First-principles data

| Crystal | Case | Theory | Remark | Result |
|---|---|---|---|---|
| wurtzite-type Al0.67Sc0.33N with boron substituted on 16.7% of the cation sites | (0001) film at 0% biaxial strain, one quasi-random Al24Sc16B8N48 cell, lowest unconstrained path found for polarization reversal in 48 formula units | DFT (PBEsol) | not checked against measurements | ΔE_sw (switching barrier) 53.3 meV per formula unit |
| neutral Sn atom interacting with a neutral Bi atom in vacuum | lowest electronic state found | scalar-relativistic r²SCAN | - | energy of the next electron configuration found above the lowest at 0.9 Å separation 0.29 eV; energy of the next electron configuration found above the lowest at 2.2 Å separation 0.68 eV; energy of the next electron configuration found above the lowest at 2.4 Å separation 0.15 eV |
| zinc-blende ZnSe | Ni_{i} center, with the pure elements as reservoirs | r²SCAN with HSE06 band edges | a lower state may be missing; not checked against measurements | formation energy (E_F = E_g/2) 1.94 eV; most stable charge state with the Fermi level at midgap 1 e |
| a-Ta2O5 (4.7 OH/nm²) | reaction MoOF4 → MoOF3* + F*, 1.27 nm² cell, gas at 10 Pa | transition-state theory on r²SCAN+rVV10 | this method missed its lab check on sticking probabilities; includes a surface proton's move; one patch of a glass that a learned potential made; the slab has a lower form; with estimated vibrations | log10 of the pre-exponential factor for the reaction from the adsorbed state in s⁻¹ at 250 °C 12.2; common logarithm of the forward reaction rate coefficient (per second, from the adsorbed state) at 250 °C 7.2 |